## C₃₀H₁₅IN₉ (P1), pressure: 4 GPa
rVV10 results
maximum spin magnetic moment on a single atom: 0.013 Bohr magnetons

## VKS₂O₈ (C2/m)
LDA+U results
maximum spin magnetic moment on a single atom: 1.841 Bohr magnetons